First-principles data

BaCaMg in I4mm, Zn$_{Mg}$ center, 1-in-9 replacement by AM05 (remark: doubtful: it includes the strain energy of another functional's geometry) -> substitution energy -0.11 eV
ordered Sb$_{2}$S$_{0.5}$Te$_{2.5}$ in Cm by HSEsol -> calculated smallest direct gap 0.358 eV
CuS$_{2}$ in R$\bar{3}$m by r²SCAN -> density of states within about 0.4 eV of the Fermi level 0.391 states/eV per atom
Sc$_{5}$HfZn$_{6}$ (010) surface in Cmmm, 20.9 Å slab by r2SCAN+SOC -> density of states within about 0.2 eV of the Fermi level 0.937 states/eV per atom
CsAcTe2 in R-3m by r2SCAN+D4+SOC -> hole mass (harmonic mean over directions) 0.479 m_e
Sc$_{4}$Ir$_{2}$Rh in R$\bar{3}$m by r²SCAN -> lattice constant a 4.515 Å, lattice constant c 22.08 Å, density 8.525 g/cm³, mean distance to the nearest neighbour 2.746 Å, shortest distance between two atoms 2.736 Å
ordered In$_{0.125}$Ga$_{0.875}$Te$_{0.125}$Se$_{0.875}$ in P3m1, Va$_{Ga}$[0] center (site 2 of 7), 48-atom supercell, elemental reference states by DFT-LDA (remark: doubtful: it includes the strain energy of another functional's geometry) -> defect formation energy 2.47 eV
Sc$_{3}$Pd$_{2}$Cu in P$\bar{3}$m1 by v2-sregTM -> density of states within about 0.4 eV of the Fermi level 0.730 states/eV per atom
MgSc$_{4}$Ag$_{5}$ (101) surface in P4/mmm, 9.8 Å slab by r²SCAN -> density of states within about 0.2 eV of the Fermi level 0.823 states/eV per atom
thortveitite-type Lu$_{2}$Si$_{2}$O$_{7}$, Re$_{Si}$ center, 1-in-6 replacement by HSE (remark: doubtful: two programs disagree under PBEsol) -> largest spin moment on one atom 0.517 μB
V$_{2}$AgO$_{6}$ (100) surface in P$\bar{1}$, 13.8 Å slab by PBEsol+U (remark: doubtful: it includes the strain energy of another functional's geometry) -> surface energy 0.49 J/m²
NaAg$_{3}$ZrSeS$_{3}$ in R3m by GAM -> mean electronic relative permittivity 4.543, long-wavelength refractive index (mean over directions) 2.131
ZrSnS$_{4}$ in C2/m, freestanding sheet, thickness of 2 layers by rev-vdW-DF2 -> ionization potential 6.79 eV
BaCu$_{2}$O$_{2}$ in I4$_{1}$/amd, Re$_{Cu}$ center, Re doping level: 25% by GLLB-SC -> calculated widest gap near the Fermi level 1.720 eV, calculated gap between filled and empty levels 1.720 eV
La$_{2}$W$_{3}$O$_{12}$ in C2/c by LAK (remark: doubtful: it includes the strain energy of another functional's geometry) -> energy of formation -2.98 eV per atom [expt.: formation enthalpy -4540 kJ/mol, or -2.768 eV/atom]
TiNb$_{2}$Mo$_{3}$ in Cmm2 by PET-MAD-S 1.6 (machine-learned potential) -> volume 16.7 Å³ per atom